DFT results

formula  case  theory  remark  O 1s BE (vs. E$_{vac}$ of the adsorbate-free surface, one-point calibration to experiment) [eV]  O 1s binding energy shift relative to the substrate peak [eV]
hydroxylated m-HfO$_{2}$($\bar{1}$11) with 2.3 terminal OH, 2.3 bridging OH and 2.3 H$_{2}$O per nm²  surface O atom (bonded to Hf, and to C of the adsorbate; accepting an H bond from O; 0.2 Å above the adsorbate-free surface's top heavy atom) beside reacted hexafluorobutadiene (split into F (on Hf) and C4F5 (on O)), surface concentration Γ = 0.76 nm⁻²  PBEsol ΔSCF on r²SCAN+rVV10 geometries  its lab check passed, but had no case like this; other products may be lower  536.76  1.87
dried a-SiO$_{2}$ with strained, exposed Si atoms and 1.4 free OH groups per nm²  O atom (bonded to C and Si, and to Si of the surface) of intact adsorbed Si(OEt)4, surface concentration Γ = 0.69 nm⁻²  HSE06 ΔSCF on r²SCAN+rVV10 geometries  its lab check passed, but had no case like this; one small patch, and a learned potential made the glass; the surface is metastable, as it has a lower form; at best metastable, as a reacted form is lower  539.86  1.70